Computed values

When Ni2CuGa (space group P4/mmm) is calculated with DFT (r2SCAN), the shear modulus is 81.7 GPa, the Young's modulus E is 214 GPa, the Poisson's ratio (μ) is 0.31, the ρ is 9.20 g/cm3, the bulk modulus (K) is 189 GPa and the universal anisotropy index (5G_V/G$_{R}$ + K$_{V}$/K$_{R}$ − 6) is 1.4.

When Cs$_{2}$TiO(P$_{2}$O$_{7}$) (space group P2$_{1}$2$_{1}$2$_{1}$) is calculated with DFT (r2SCAN), the elastic stiffness C44 is 16.3 GPa, the elastic stiffness C55 is 11.6 GPa and the elastic stiffness C66 is 27.3 GPa.

We ran hybrid DFT (HSE06) on rubidium tungsten hydride (Rb$_{3}$WH$_{7}$) (space group Fmm2) and found that its theoretical minimum direct band gap is 2.73 eV.

When CeNI (space group P4/nmm) is calculated with r²SCAN+rVV10, the hole eff. mass (ab plane) is 0.85 m0 and the effective mass of holes in the c direction is 1.3 m0.

When calcium uranium scandium arsenide (Ca$_{3}$USc$_{2}$As$_{6}$) (space group C2/m) is calculated with DFT (r2SCAN), the mean atomic volume is 24 Å3/atom.

When intermetallic Hf$_{2}$Co$_{3}$ (space group Cmce) is calculated with DFT (r2SCAN), the mean atomic volume is 15 Å3/atom.

We ran r²SCAN+rVV10 on barium rhodium bismuth antimonide (BaRhBiSb) (space group Cmcm) and found that its L* value is 73, its a* coordinate in CIELAB color space is 1, its b* value is 9 and its chroma in the CIE L*a*b* colour space is 9.

We ran r²SCAN+rVV10 on zinc(II) nitrate (Zn(NO$_{3}$)$_{2}$) (space group R3) and found that its Bader volume averaged over Zn sites is 9.1 Å^3, its Bader volume averaged over N sites is 5.0 Å^3 and its Bader volume averaged over O sites is 12.6 Å^3.

When intermetallic ScIrCuIn (space group F$\bar{4}$3m) is calculated with DFT (r2SCAN), the mean atomic volume is 17 Å3/atom.

We ran DFT (r2SCAN) on B2 ZrRu (space group Pm-3m) and found that its C$_{abs}$/V of a small sphere in water (400–700 nm) is 10 μm²/μm³ and its C$_{abs}$/V of a small sphere in water (700–1350 nm) is 4.6 μm²/μm³.

When Ta4AuC3 (space group P63/mmc) is calculated with DFT (r2SCAN), the DOS at E$_{F}$ is 0.41 per eV per atom.

We ran DFT (r2SCAN) on lithium silver fluoride (LiAgF$_{6}$) (space group R$\bar{3}$) and found that its formation enthalpy is -1.4 eV atom⁻¹.

We ran r²SCAN+rVV10 on calcium bismuth nitride (Ca$_{9}$Bi$_{3}$N$_{2}$) (space group P$\bar{3}$m1) and found that its DOS at E$_{F}$ is 0.23 per eV per atom.

We ran r²SCAN+rVV10 on rubidium neodymium thulium telluride (Rb$_{3}$NdTm$_{2}$Te$_{6}$) (space group C2/m) and found that its m*$_{DOS}$ (electrons) is 1.4 m0, its N$_{c}$ at 300 K is 4e+19 cm^-3, its CB1–CB2 separation is 0.19 eV, its m$_{h}$* is 0.53 m0, its m*$_{DOS}$,h is 1.0 m0 and its valence band effective density of states N$_{v}$ at 300 K is 2.6e+19 cm^-3.

When magnesium gallium oxide (MgGa$_{5}$O$_{8}$) (space group F$\bar{4}$3m) is calculated with DFT (r2SCAN), the bare plasma frequency ω$_{pl}$ is 2.84 eV, the root-mean-square Fermi velocity is 6.11 ×10⁵ m/s and the ρ$_{0}$ × λ is 38.2 ×10⁻¹⁶ Ω m².

We ran r²SCAN+rVV10 shifted to the HSE06 gap on lanthanum yttrium copper telluride (La$_{2}$YCuTe$_{5}$) (space group Cmc2$_{1}$) and found that its theoretical absorption threshold measured from the band-gap energy is 0.32 eV, its direct absorption edge (α = 10 μm⁻¹) is 1.28 eV, its α$_{dir}$(589 nm) is 7.5 per μm and its η$_{max}$ of an ideal 0.5 μm thick solar cell (direct transitions only) is 18.3 %.